DFT results

RPBE on rescaled r2SCAN geometries predicts that a free-standing 0.47 nm thick (110) film of TaC (space group Fm-3m) (3 atomic layers thick, [1-10] transport direction, T = 300 K) (remark: not checked against measurements) has a ballistic conductance per width of 5.74 G₀/nm, a ballistic conductance per cross-sectional area of 0.932 ×10¹⁵ S/m², a ratio to the bulk's ballistic conductance per area of 0.881, a ratio to the bulk's conductivity (at the same constant relaxation time) of 0.569 and a share of the ballistic conductance in the majority spin channel of 51 %.